MACE-MPA-0 (machine-learned potential) gives rhombohedral InO$_3$Sc (R32) an elastic tensor component C$_{44}$ of 68.10 GPa, a polycrystalline Poisson's ratio ν (Hill average) of 0.313, an isotropic aggregate V$_P$ of 6.789 km/s, a S-wave velocity of the polycrystalline material of 3.544 km/s and a θ$_D$^el of 506.7 K.
MACE-MPA-0 (machine-learned potential) gives rhombohedral Al$_2$NP (R3m) an elastic tensor component C$_{44}$ of 54.94 GPa.
MEAM (force field) gives hexagonal Fe$_7$Mn (P$\bar{6}$m2) an elastic tensor component C$_{44}$ of 38.88 GPa, a polycrystalline Poisson's ratio ν (Hill average) of 0.379, an isotropic aggregate V$_P$ of 5.400 km/s, a S-wave velocity of the polycrystalline material of 2.387 km/s and a θ$_D$^el of 352.0 K.
MACE-MPA-0 (machine-learned potential) predicts that Mg2CdZnO4 (P3m1) has an elastic tensor component C$_{44}$ of 28.87 GPa.
MACE-MPA-0 (machine-learned potential) predicts that Mn6IrPt (P-6m2) has an elastic tensor component C$_{44}$ of 65.55 GPa, a polycrystalline Poisson's ratio ν (Hill average) of 0.143, an isotropic aggregate V$_P$ of 4.333 km/s, a S-wave velocity of the polycrystalline material of 2.795 km/s and a θ$_D$^el of 397.7 K.
rigid-ion Morse (force field) gives Ca3Zn2O5 (R-3m) an elastic tensor component C$_{44}$ of 82.62 GPa.
DFT-r2SCAN predicts that Li3Pb (Fm-3m) has an elastic tensor component C$_{44}$ of 33.96 GPa and a polycrystalline Poisson's ratio ν (Hill average) of 0.225.
Experiment gives NbO2 (tetragonal, I41/a) a Poisson's ratio of 0.318 (298 K, Hill average from single-crystal constants, ultrasonic pulse). SevenNet-0 (machine-learned potential) predicts that rutile NbO2 (P42/mnm) has an elastic tensor component C$_{44}$ of 59.50 GPa and a polycrystalline Poisson's ratio ν (Hill average) of 0.360.